DFT results

AgCd2AlS4 (Pmn21) | r²SCAN+rVV10 | density 4.40 g/cc | decomposition energy (negative if stable) -2 meV per atom | E_coh per atom 3.58 eV per atom
SiTeS (C2/m) | DFT (r2SCAN) | density 3.12 g/cc | decomposition energy (negative if stable) 29 meV per atom | E_coh per atom 3.70 eV per atom